DFT results

Compound	Symmetry	Case	Method	Result
Y2Ru3Si5	P4/mnc	99Ru Mössbauer spectrum	r²SCAN	average Mössbauer isomer shift (IS) referenced to ruthenium metal -0.31 mm/s
Hf6NbZn5	Immm, #71	-	r²SCAN	ρλ product along the least favorable axis 22.4 ×10⁻¹⁶ Ω m²
Cr2NiRh2	C2/m, #12	-	r²SCAN	imaginary dielectric function ε_2 (interband only) at 3 eV 19; imaginary dielectric function ε_2 (interband only) at 5 eV 7.3
SrRhSi2	P2_1/m, #11	-	r²SCAN	Sr 4d projected DOS at the Fermi level (states/eV per Sr atom) 0.30; Rh 4d projected DOS at the Fermi level (states/eV per Rh atom) 0.41; Si 3p projected DOS at the Fermi level (states/eV per Si atom) 0.26
Ti6RuGa3	P2_1/m, #11	Ru-99 Moessbauer spectrometry	r²SCAN	isomer shift (IS) at the Ru site relative to Ru metal 0.11 mm/s; Mössbauer quadrupole coupling of ruthenium 0.41 mm/s; ruthenium electric field gradient (V_zz) 5.25 ×10²¹ V/m²; (V_xx − V_yy)/V_zz at the Ru site 0.49
SrPdIO6	C2, #5	-	r²SCAN	strontium electric field gradient (V_zz) -4.99 ×10²¹ V/m²; (V_xx − V_yy)/V_zz at the Sr site 0.09; magnitude of the Sr quadrupole coupling constant 36.8 MHz; max. NQR freq. (Sr) 6.13 MHz; iodine electric field gradient (V_zz) 3.66 ×10²¹ V/m²; (V_xx − V_yy)/V_zz at the I site 0.42
Ca4Zn3Si	Pmm2, #25	-	r²SCAN	CIE 1976 lightness 79; CIE 1976 a* coordinate 3; CIELAB yellow-blue coordinate b* 10; CIELAB chroma C* 10
Ca3Al2As4	C2/c, #15	-	r²SCAN	aluminum electric field gradient (V_zz) 0.61 ×10²¹ V/m²; (V_xx − V_yy)/V_zz at the Al site 0.42; magnitude of the Al quadrupole coupling constant 2.15 MHz; max. NQR freq. (Al) 0.626 MHz
Sr5YSe6	C2/m, #12	-	r²SCAN+rVV10	elastic tensor component C46 15.3 GPa
SrMgAu	P-62m, #189	-	r²SCAN	wavelength of the reflectance dip 690 nm; reflectivity at the bottom of the spectral dip 64 %
YbMo6Se8	R-3	-	r²SCAN	saturation magnetisation μ_0M_s 0.016 T; spin polarization at the Fermi level -35 %
PdBiSb	Pmn2_1, #31	-	HSE	calculated energy band gap 0.00 eV
CsZnO	Immm, #71	-	r²SCAN+rVV10 shifted to the HSE06 gap	refractive index in the long-wavelength limit 1.91; clamped-ion dielectric permittivity ε(∞) 3.66; index of refraction at 589 nm 1.96; zero-frequency electronic birefringence Δn(0) 0.102; optical birefringence at 589 nm 0.159; lowest photon energy with direct absorption coefficient α_dir ≥ 1 μm⁻¹ 1.86 eV
Sr3Ta5O15	P4/mbm, #127	-	HSE	calculated energy band gap 0.00 eV
K3ZnCl5	I4/mcm, #140	-	r²SCAN+rVV10	nearest-neighbour bond length d(Zn–Cl) 2.25 Å; nearest-neighbour bond length d(K–Cl) 3.06 Å
Mn2GeCl6	C2/m, #12	-	r²SCAN+U+rVV10	average electron effective mass 2.50 m_0
ScHfIr6	P4/mmm, #123	-	r²SCAN	Ir–Ir nearest-neighbor distance 2.77 Å; nearest-neighbour bond length d(Sc–Ir) 2.77 Å; nearest-neighbour bond length d(Hf–Ir) 2.78 Å
Na3NpV2Se6	C2/m	-	r²SCAN	ρλ product along the least favorable axis 192 ×10⁻¹⁶ Ω m²; charge-current spin polarization P_j 100 %
Ti4AuC2S	P-6m2	-	r²SCAN	elastic tensor component C11 318 GPa; elastic tensor component C12 102 GPa; elastic tensor component C13 107 GPa; elastic tensor component C33 322 GPa; elastic tensor component C44 60.8 GPa
BaSr3Ag	Cm, #8	-	r²SCAN	nearest-neighbour bond length d(Sr–Ag) 3.24 Å; nearest-neighbour bond length d(Ba–Ag) 3.42 Å
Rb3Mg2SnBr9	P-3m1, #164	-	r²SCAN+rVV10 shifted to the HSE06 gap	refractive index in the long-wavelength limit 1.90; clamped-ion dielectric permittivity ε(∞) 3.60; index of refraction at 589 nm 1.97; zero-frequency electronic birefringence Δn(0) 0.008; optical birefringence at 589 nm 0.005; V-number 16
ErNiC2	Amm2, #38	-	r²SCAN	imaginary dielectric function ε_2 (interband only) at 3 eV 8.3; imaginary dielectric function ε_2 (interband only) at 5 eV 5.5
MnFeB	Cmcm, #63	-	r²SCAN	real dielectric function ε_1(633 nm) -1.5; optical dielectric constant (imaginary part, 633 nm) 24
ZnCrO(PO4)	C2/c, #15	-	r²SCAN+U shifted to the HSE06 gap	lowest photon energy with direct absorption coefficient α_dir ≥ 1 μm⁻¹ 4.48 eV; calculated absorption onset relative to the band gap 0.25 eV; lowest photon energy with direct absorption coefficient α_dir ≥ 10 μm⁻¹ 5.83 eV; coefficient of direct absorption for 589 nm light 0.00 per μm; ideal PCE at 0.5 μm absorber thickness (direct transitions only) 0.0 %
Ca2CuUS5	Cmc2_1, #36	-	r²SCAN	copper electric field gradient (V_zz) 3.37 ×10²¹ V/m²; (V_xx − V_yy)/V_zz at the Cu site 0.93; magnitude of the Cu quadrupole coupling constant 17.9 MHz; max. NQR freq. (Cu) 10.2 MHz
Pr2CoPtO6	P21/c	-	r²SCAN+U	hole effective mass m_h* at 16° from the (001) normal 1.4 m_0; hole effective mass along [010] 2.7 m_0; hole band mass in a direction inclined at 16° to [100] 3.1 m_0
RbReF6	R-3m, #166	-	r²SCAN shifted to the HSE06 gap	n_⊥c (λ = 589 nm) 1.45; n (E ∥ c, λ = 589 nm) 1.50
Sr2Pd4In5	Fmmm	-	r²SCAN	volume per atom 23.6 Å3/atom
Rb2BO3	P6_3/mmc, #194	-	r²SCAN shifted to the HSE06 gap	n_⊥c (λ = 589 nm) 2.96; n (E ∥ c, λ = 589 nm) 1.50
MgPd6In8	R-3, #148	-	r²SCAN	energy width ΔE of the hyperbolic window 0.00 eV; mean ε2 over 800–2500 nm (interband only, no Drude term) 19
RbZn4P3	P4/mmm, #123	-	r²SCAN	bulk/shear modulus ratio 1.69; longitudinal speed of sound 4.17 km s⁻¹; transverse sound velocity 2.40 km s⁻¹; average elastic wave velocity v_m 2.67 km s⁻¹; Debye temperature θ_D 289 K; minimum lattice contribution to the thermal conductivity 0.66 W m⁻¹ K⁻¹
Hf4PdCuP2	Pm, #6	-	r²SCAN	average volume of hafnium atoms by Bader partitioning 14.5 Å³; average volume of palladium atoms by Bader partitioning 21.5 Å³; average volume of copper atoms by Bader partitioning 17.2 Å³; average volume of phosphorus atoms by Bader partitioning 19.8 Å³